Task: estimate the r²SCAN+rVV10 result for KI(100) (Fm-3m) grown on RbSmS<sub>2</sub>(0001) (R-3m).
Answer: W<sub>sep</sub> 0.239 J m⁻², minimum atom–atom distance between film and substrate 3.03 angstrom and interface dipole potential step ΔV 1.50 eV

Q: What does r²SCAN+rVV10 give for Cu(111) (Fm-3m) grown on MgTa<sub>2</sub>O<sub>6</sub>(100) (P4<sub>2</sub>/mnm) (remark: this method failed a lab check: work of separation)?
A: The W<sub>sep</sub> is 0.726 J m⁻².

Q: What does r²SCAN+rVV10 with HSE06 band edges give for Bi<sub>2</sub>In<sub>4</sub>S<sub>9</sub>(101) (P2<sub>1</sub>/m) with an Ag(110) (Fm-3m) overlayer, lattice match 4 (remark: this method failed a lab check: a barrier's change between two metals on one substrate)?
A: The E<sub>c</sub> − E<sub>F</sub> at the interface is 0.434 eV and the E<sub>F</sub> − E<sub>v</sub> at the interface is 1.87 eV.

Task: estimate the r²SCAN+rVV10 result for Cmcm ZrSi2(010) on Fm-3m Au(100).
Answer: W<sub>sep</sub> 2.94 J m⁻², minimum atom–atom distance between film and substrate 2.43 angstrom and contact potential difference Φ(ZrSi<sub>2</sub>) − Φ(Au) -0.930 eV

Task: estimate the r²SCAN+rVV10 with HSE06 band edges result for CaAl<sub>4</sub>O<sub>7</sub>(11-1) (C2/c) with an Au(111) (Fm-3m) overlayer (remark: this method failed a lab check: a barrier's change between two metals on one substrate).
Answer: E<sub>c</sub> − E<sub>F</sub> at the interface 3.61 eV and E<sub>F</sub> − E<sub>v</sub> at the interface 2.27 eV

Q: What does r²SCAN+rVV10 give for TaN(100) (Fm-3m) grown on ScPtSb(110) (F-43m), lattice match 2?
A: The minimum atom–atom distance between film and substrate is 2.36 angstrom and the interface dipole potential step ΔV is -1.21 eV.

Q: What does r²SCAN+rVV10 give for NbP(101) (I4<sub>1</sub>md) grown on Pb<sub>2</sub>O<sub>3</sub>(10-1) (P2<sub>1</sub>/c) (remark: this method failed a lab check: work of separation)?
A: The W<sub>sep</sub> is 3.50 J m⁻².

Task: estimate the r²SCAN+rVV10 with HSE06 band edges result for P-3m1 La2O3(0001) on P63/mmc SrIn2P2(0001).
Answer: band offset VBM(La<sub>2</sub>O<sub>3</sub>) − VBM(SrIn<sub>2</sub>P<sub>2</sub>) -3.72 eV and band offset CBM(La<sub>2</sub>O<sub>3</sub>) − CBM(SrIn<sub>2</sub>P<sub>2</sub>) 0.555 eV

Task: estimate the r²SCAN+rVV10 result for orthorhombic ScSi (111) on top of tetragonal Cu2ZnGeS4 (001) (remark: this method failed a lab check: work of separation).
Answer: W<sub>sep</sub> 1.11 J m⁻²

Task: estimate the r²SCAN+rVV10 result for P-3m1 Er2O2Se(01-11) on P-3m1 AgScSe2(10-12), fit 4.
Answer: W<sub>sep</sub> 0.644 J m⁻², minimum atom–atom distance between film and substrate 2.06 angstrom and interface dipole potential step ΔV -0.780 eV

Q: What does DFT-HSE06 give for SrGa<sub>2</sub>As<sub>2</sub>O<sub>7</sub> (R32) (remark: or more)?
A: The effective mass m* of electrons along the axis of largest mass from the HSE06 hybrid functional is 50 m0.

Task: estimate the r²SCAN+rVV10 result for CuAl<sub>2</sub>(110) (I4/mcm) grown on BN(0001) (P6<sub>3</sub>/mmc) (remark: this method failed a lab check: work of separation).
Answer: W<sub>sep</sub> 0.392 J m⁻²

Task: estimate the r²SCAN+rVV10 with HSE06 band edges result for Pm-3m TlBr(110) on Cm ScAl3N4(010) [wurtzite (11-20)].
Answer: band offset VBM(TlBr) − VBM(ScAl<sub>3</sub>N<sub>4</sub>) 0.223 eV and band offset CBM(TlBr) − CBM(ScAl<sub>3</sub>N<sub>4</sub>) -2.97 eV

Q: What does r²SCAN+rVV10 with HSE06 band edges give for CaGeN<sub>2</sub>(001) (I-42d) with a LaMg<sub>3</sub>(100) (Fm-3m) overlayer (remark: this method failed a lab check: a barrier's change between two metals on one substrate)?
A: The E<sub>c</sub> − E<sub>F</sub> at the interface is 1.62 eV and the E<sub>F</sub> − E<sub>v</sub> at the interface is 2.39 eV.

Task: estimate the a dielectric-dependent hybrid + SOC result for a β-In<sub>0.25</sub>Al<sub>0.75</sub>GaO<sub>3</sub>/β-Al<sub>1.25</sub>In<sub>0.25</sub>Ga<sub>0.5</sub>O<sub>3</sub> heterostructure, pseudomorphic on β-Ga<sub>2</sub>O<sub>3</sub>(−201).
Answer: band offset CBM(β-Al1.25In0.25Ga0.5O3) − CBM(β-In0.25Al0.75GaO3) 0.255 eV, computed band gap E<sub>g</sub> of β-In0.25Al0.75GaO3 5.53 eV and computed band gap E<sub>g</sub> of β-Al<sub>1.25</sub>In<sub>0.25</sub>Ga<sub>0.5</sub>O<sub>3</sub> 5.96 eV

Task: estimate the r²SCAN+rVV10 result for a film of Ni(111) on BaO-ended cubic perovskite-structured BaTiO<sub>3</sub>(001).
Answer: interface spacing 2.35 angstrom

Q: What does r²SCAN+rVV10 with HSE06 band edges give for AlSb(110) (F-43m) with a Ti<sub>3</sub>Al(10-10) (P6<sub>3</sub>/mmc) overlayer (remark: this method failed a lab check: a barrier's change between two metals on one substrate)?
A: The E<sub>c</sub> − E<sub>F</sub> at the interface is 0.796 eV and the E<sub>F</sub> − E<sub>v</sub> at the interface is 0.758 eV.

Q: What does HSE06 with r²SCAN's spin-orbit shift give for InOCl/SnS<sub>2</sub> bilayer?
A: The computed band gap E<sub>g</sub> of SnS<sub>2</sub> is 2.46 eV and the computed band gap E<sub>g</sub> of InOCl is 4.25 eV.

Q: What does r²SCAN+rVV10 give for Fm-3m Cu(110) on Pa-3 PtAs2(110), fit 2 (remark: this method failed a lab check: work of separation)?
A: The W<sub>sep</sub> is 2.39 J m⁻².

Q: What does r²SCAN+rVV10 give for SiS<sub>2</sub>(110) (Ibam) grown on KAlF<sub>4</sub>(001) (P4/mbm), lattice match 2?
A: The W<sub>sep</sub> is 0.140 J m⁻², the minimum atom–atom distance between film and substrate is 2.91 angstrom and the interface dipole potential step ΔV is 0.386 eV.

Task: estimate the r²SCAN+rVV10 result for Rb<sub>2</sub>PtS<sub>2</sub>(011) (Immm) grown on Cu<sub>2</sub>CdSiTe<sub>4</sub>(103) (I-42m).
Answer: W<sub>sep</sub> 0.525 J m⁻², minimum atom–atom distance between film and substrate 2.20 angstrom and interface dipole potential step ΔV -1.69 eV

Q: What does r²SCAN+rVV10 give for Ag(100) (Fm-3m) grown on GeS(100) (Pnma), lattice match 2?
A: The minimum atom–atom distance between film and substrate is 2.63 angstrom and the interface dipole potential step ΔV is 0.191 eV.

Q: What does r²SCAN+rVV10 with HSE06 band edges give for HfZrO<sub>4</sub>(101) (P-1) [baddeleyite (-101)] with a SiTe<sub>2</sub>(10-10) (P-3m1) overlayer, lattice match 2 (remark: this method failed a lab check: a barrier's change between two metals on one substrate)?
A: The E<sub>c</sub> − E<sub>F</sub> at the interface is 2.46 eV and the E<sub>F</sub> − E<sub>v</sub> at the interface is 2.91 eV.

Q: What does DFT-r2SCAN give for a (110)-oriented surface of zinc silicate phase II?
A: The γ<sub>surf</sub> is 1.11 J m⁻².

Q: What does r²SCAN+rVV10 give for Fm-3m Ir2P(111) on Fm-3m LaSb(100)?
A: The W<sub>sep</sub> is 2.24 J m⁻², the minimum atom–atom distance between film and substrate is 2.73 angstrom and the contact potential difference Φ(Ir<sub>2</sub>P) − Φ(LaSb) is 1.08 eV.

Q: What does r²SCAN+rVV10 give for Ir(111) (Fm-3m) grown on WS<sub>2</sub>(0001) (P6<sub>3</sub>/mmc)?
A: The minimum atom–atom distance between film and substrate is 2.38 angstrom and the interface dipole potential step ΔV is 0.932 eV.

Q: What does r²SCAN+rVV10 give for Si(110) (Fd-3m) grown on GaSb(110) (F-43m), lattice match 2?
A: The W<sub>sep</sub> is 1.67 J m⁻², the minimum atom–atom distance between film and substrate is 2.37 angstrom and the interface dipole potential step ΔV is 0.420 eV.

Q: What does r²SCAN+rVV10 give for two-layer ZrNBr?
A: The work of separation W<sub>sep</sub> is 0.259 J m⁻², the tangential stiffness is 10.0 GPa/nm and the interlayer distance between facing atomic planes is 3.24 angstrom.

Q: What does r²SCAN+rVV10 give for Hf<sub>3</sub>Si<sub>2</sub>(110) (P4/mbm) grown on TiN(100) (Fm-3m)?
A: The W<sub>sep</sub> is 3.09 J m⁻², the minimum atom–atom distance between film and substrate is 2.10 angstrom and the contact potential difference Φ(Hf<sub>3</sub>Si<sub>2</sub>) − Φ(TiN) is 1.36 eV.

Task: estimate the r²SCAN+rVV10 result for Cu<sub>2</sub>O(110) (Pn-3m) grown on BiSe<sub>2</sub>(100) (C2/m).
Answer: W<sub>sep</sub> 1.32 J m⁻², minimum atom–atom distance between film and substrate 2.25 angstrom and interface dipole potential step ΔV -0.505 eV

Q: What does r²SCAN+rVV10 with HSE06 band edges give for an AlP(110) (F-43m)/GaAs(110) (F-43m) heterostructure?
A: The band offset VBM(AlP) − VBM(GaAs) is -1.29 eV and the band offset CBM(AlP) − CBM(GaAs) is -0.335 eV.

Q: What does r²SCAN+rVV10 give for Sm(0001) (P6<sub>3</sub>/mmc) grown on MoS<sub>2</sub>(0001) (P6<sub>3</sub>/mmc)?
A: The minimum atom–atom distance between film and substrate is 2.77 angstrom and the interface dipole potential step ΔV is -1.47 eV.